Simulation summary

Calculations on a free-standing (011) film of 6 cation layers cut from polar orthorhombic (Pca21) HfO2 (polar axis c, with 1 × (F⁻ added on the positive face and O replaced by F on the negative face) per 37 Å² cell) with r2SCAN+rVV10 (remark: not checked against measurements) yield a surface stress along the cell's 5.22 Å edge (positive if tensile) of -0.24 N/m, a surface stress perpendicular to the cell's 5.22 Å edge (positive if tensile) of 3.85 N/m and a magnitude of the shear surface stress along the cell's 5.22 Å edge of 0.07 N/m.